Task: estimate the hybrid DFT (HSE06) result for a (001)-oriented surface of indium (In) (P4132) (4.0 Å thick).
Answer: calculated band gap 0.0 eV
As measured, bulk In (I4/mmm) has a band gap of 0 eV (a metal, no gap).

Q: What does HSE12 give for a (10-11)-oriented surface of lanthanum yttrium oxide (LaYO3) (P6/mmm) (16.2 Å thick)?
A: The calculated band gap is 3.8 eV.